Computed values

With mTASK, we obtain for BrClHNa (#8) an electron band mass of 1.26 mₑ.
Calculations on Ag2AlBaSn (#44) with r²SCAN+SOC yield a V/N of 25.4 Å³ per atom.
With LDA, we obtain for AlIn2Mg (#119) (-3% (001) biaxial strain) a V/N of 20.7 Å³ per atom.
With LDA, we obtain for CdHfO3 (cadmium hafnate) (#161) a calculated band gap of 2.57 eV.
With WC, we obtain for AuCdNi2 (#123) (uniaxially strained by +1% along [100], zero transverse strain) a calculated band gap of 0.00 eV.
Calculations on CGeSi8 (#160) (+1% (10-10) biaxial strain) with HSE12s yield a V/N of 18.6 Å³ per atom.
With HSE06, we obtain for SrFeIrSe6 (P312) a calculated band gap of 0.00 eV.
With HISS, we obtain for PbS (R3m) a calculated smallest valence-to-conduction band gap at the same k-point of 2.608 eV. In experiments on PbS (rocksalt, Fm-3m), the smallest direct gap is 0.41 eV (300 K).